Simulation summary

RPBE+D3 predicts that a sheet of Al2SeS (space group P-3m1) (1 layer) (remark: doubtful) has an ionization potential (IP) of 5.64 eV.
PBE+D3(BJ) gives the (110) face of zinc-blende BAs (10.1 Å film) an ionization potential (IP) of 5.14 eV.
AM05 predicts that a freestanding sheet of Mo3Se5S (remark: doubtful) has an ionization potential (IP) of 5.48 eV.
LDA predicts that a sheet of Sn3SiS8 (space group C2/m) (1 layer) has an ionization potential (IP) of 6.76 eV.
optB88-vdW gives the (11-20) face of trigonal SnGe4C (space group P3m1) (3.9 Å film) an ionization potential (IP) of 4.67 eV.
HSE06@PBE gives the (100) face of orthorhombic PbCdSe2 (space group Pmn2_1) (8.1 Å film) an ionization potential (IP) of 5.60 eV.
PBE predicts that a film, in (110) orientation, of Na2Te (about 8 Å thick) has an ionization potential (IP) of 4.56 eV.
HSE06@PBE gives the (010) face of orthorhombic Zn3S2Se (space group Imm2) (5.8 Å film) an ionization potential (IP) of 6.44 eV.
HSE06@PBE gives a film, in (10-10) orientation, of CdTe (about 12 Å thick, with Se for the outermost Te) an ionization potential (IP) of 5.93 eV.
PBEsol predicts that a sheet of HfZrSnSe2S4 (remark: doubtful) has an ionization potential (IP) of 6.07 eV.
PBEsol gives the (100) face of orthorhombic GeSiO4 (space group Cmmm) (6.1 Å film) an ionization potential (IP) of 8.21 eV.
HSE06@PBE gives Se at the Te position (site 1 of 3) in a sheet of BiSb3S3Te3 (1 in 6) (remark: doubtful) an ionization potential (IP) of 5.26 eV.